{"compound": "ordered Si0.5Ge0.5S2", "space_group": "C2", "method": "MACE-MPA-0 (machine-learned potential)", "formation energy from the elements [eV atom⁻¹]": -0.48}
{"compound": "Sr2AlBiO6", "space_group": "I4/m", "method": "B3PW91", "calculated band gap [eV]": 2.68}